Computed values

With GFN1-xTB (tight binding), we obtain for Co6PdPtSi8 in R3 an elastic constant C44 of 59.76 GPa, a highest zone-centre vibration of the computed cell of 385.4 cm⁻¹ and an energy of mixing from Co3PtSi4 and Co3PdSi4 in the R3 structure of -1.153 meV/atom.
Calculations on InGaAlAs3 in P3m1 with SevenNet-0 (machine-learned potential) yield an elastic constant C44 of 18.66 GPa.
Calculations on BiSbTe3 in R3m with DFT (LDA) yield an elastic constant C44 of 35.73 GPa and a Poisson's ratio (Hill average) of 0.245.
Calculations on GaAlP2 in P-4m2 with DFT (r2SCAN) yield an elastic constant C44 of 69.21 GPa, a Poisson's ratio (Hill average) of 0.246, a longitudinal speed of sound in a polycrystal of 7.078 km/s, a transverse speed of sound in a polycrystal of 4.105 km/s and an elastic Debye temperature of 496.3 K.
Calculations on CoCu in P-6m2 with MACE-MPA-0 (machine-learned potential) yield an elastic constant C44 of 46.97 GPa, a Poisson's ratio (Hill average) of 0.337, a longitudinal speed of sound in a polycrystal of 5.210 km/s, a transverse speed of sound in a polycrystal of 2.581 km/s and an elastic Debye temperature of 382.8 K.
Calculations on NbMoCN in P63mc with PET-MAD-S 1.6 (machine-learned potential) yield an elastic constant C44 of 187.7 GPa.
With PET-OMat-S (machine-learned potential), we obtain for MoGeSi in I4mm an elastic constant C44 of 146.4 GPa.
With PET-OMat-S (machine-learned potential), we obtain for chalcopyrite magnesium silicon phosphide in I-42d an elastic constant C44 of 51.03 GPa, a Poisson's ratio (Hill average) of 0.294, a longitudinal speed of sound in a polycrystal of 7.129 km/s, a transverse speed of sound in a polycrystal of 3.849 km/s and an elastic Debye temperature of 462.3 K.